Simulation summary

| Formula | Symmetry | System | Theory | Result |
|---|---|---|---|---|
| In$_{4}$Se$_{3}$S$_{2}$ | P3m1 | - | r2SCAN+rVV10 | density 5.19 g/cm³; energy above competing phases 16 meV/atom; cohesive energy 3.45 eV/atom |
| intermetallic ScCoAl(021) | Cmcm | - | r²SCAN | work function 3.5 eV |
| intermetallic Fe$_{3}$Ir$_{5}$ | Cmmm | temperature: 1600 | PET-OMat, by classical dynamics | mean linear thermal expansion from 300 K to 1600 K in dynamics under a universal potential 11.2 10⁻⁶/K |
| RbCu3TiSe4 | P-43m | - | HSE06 | calculated band gap 2.4 eV |
| Sc$_{5}$TeSe$_{4}$ | Immm | - | r²SCAN | elongation of the equilibrium shape 1.03; flatness of the equilibrium shape 1.14; share of the equilibrium shape on its main form of face 30 %; mean surface energy of the equilibrium shape 0.48 J/m²; formation energy of a 5 nm particle -1.583 eV per atom; sphericity of the equilibrium shape 0.87 |
| LiTaPd6 | P4/mmm | - | r²SCAN | shear modulus 66 GPa; Young's modulus 173 GPa |
| AcMgTe (actinium magnesium telluride) | I4/mmm | - | r2SCAN+rVV10 | formation energy -0.9 eV/atom |
| KAg2In3 | P6/mmm | - | r²SCAN | magnetic moment 0.0 μB/atom |
| La2Rh2Au | P4/mbm | - | r²SCAN | bulk modulus 95 GPa |
| MgGeF$_{6}$ | R$\bar{3}$ | - | r²SCAN | formation energy -3.1 eV/atom |
| intermetallic FeCo$_{4}$Ni$_{7}$ | P4/mmm | - | r²SCAN | shear modulus 96 GPa; Young's modulus 252 GPa |
| HfTiRe | P4/nmm | - | r²SCAN | bulk modulus 157 GPa |